Computed values

intermetallic Au₂PdIn in #156 / SevenNet-l3i5 (machine-learned potential) / polycrystalline shear modulus in the Voigt-Reuss-Hill approximation: 17.43 GPa / Hill-averaged Young's modulus: 49.28 GPa / second-order elastic constant C11: 94.95 GPa / second-order elastic constant C12: 79.93 GPa / second-order elastic constant C13: 100.3 GPa / second-order elastic constant C33: 198.3 GPa
magnesium mercury zinc sulfide (Mg₃Hg₂ZnS₆) in #156 / PET-OMAD-S (machine-learned potential) / compression modulus: 59 GPa
ZrHf2N4 in R3m / rev-vdW-DF2 / calculated E_g: 0.77 eV
cerium zirconium oxide (Ce₃ZrO₈) in #12, (100)-plane biaxial strain: -1.5% / DFT (PBEsol) (remark: doubtful) / m_e*: 5.27 m_0
intermetallic TiMoRuCo in #47 / DFT (PBEsol) / calculated density: 9.356 g/cm^3 / avg. NN distance r_NN: 2.625 angstrom / unit cell dimension a: 3.459 angstrom / b lattice parameter: 3.948 angstrom / cell length c: 3.948 angstrom / average of the 12 shortest interatomic distances from the Ti site: 2.680 angstrom
magnesium calcium oxide (MgCaO₂) in #166, (11-20)-plane biaxial strain: -2% / CHGNet 0.3.0 (machine-learned potential) / strain energy: 6.431 meV/atom / average in-plane stress (tensile positive): -4.457 GPa
bcc Ti / revTPSS (remark: doubtful: the cell is unstable against strain in DFT) / second-order elastic constant C11: 104.6 GPa / second-order elastic constant C12: 126.3 GPa / second-order elastic constant C44: 46.19 GPa
cadmium copper oxide (CdCu₂O₃) in #119 / LAK / magnetic moment per atom: 0.33 μB/atom